First-principles data

According to HSE06-D3(BJ)//r2SCAN+rVV10 with a ωB97M-V cluster correction, the reaction Al(CH3)3(g) + H* → Al(CH3)2* + CH4(g) (exchange with a surface group; the two bonds swap partners) at a surface C atom on 4H-SiC(000-1) with hydrogen surface termination (A_cell = 0.98 nm²) (remark: not checked against measurements) has an activation barrier (from the adsorbed state) of 1.56 eV, a transition-state energy (relative to the separated reactants) of 1.01 eV, a reverse barrier (from the adsorbed products) of 1.99 eV and an overall barrier (largest rise from any state to a later one, desorption included) of 1.56 eV.
According to r2SCAN+rVV10 with PBEsol's Born charges and ε∞, perovskite-type BaZrO3 (film with +2% biaxial strain in the (111) plane, R-3c symmetry, pseudocubic frame with a ≤ b ≤ c, single-domain state at constant strain and 0 K) (remark: not checked against measurements) has a permittivity between fields of ±1 MV/cm (normal to the film) of 49.5, a polarization induced by 1 MV/cm (normal to the film) of 4.30 μC/cm² and an energy density stored at 1 MV/cm (normal to the film) of 2.13 J/cm³.